Calculated properties

Calculations on Zn substituting for Al (site 4 of 4) in InAl2Sb3 (P1) (1 in 8) with PBE yield a substitutional energy of 0.52 eV.